DFT results

When a C substitutional on S in Ge4SeS3 in P-1 (an ordered alloy, on the 2i site with 3 Ge neighbours at a mean 2.43 Å) is calculated with HSE06 hybrid DFT, the distance from the C atom to its nearest neighbour, S (charge +4) is 1.76 Å, the displacement of the C atom from the lattice site (charge +4) is 3.20 Å, the distance from the C atom to its nearest neighbour, Ge (charge 0) is 1.82 Å, the displacement of the C atom from the lattice site (charge 0) is 0.52 Å, the distance from the C atom to its nearest neighbour, Ge (charge -1) is 1.98 Å and the displacement of the C atom from the lattice site (charge -1) is 0.29 Å.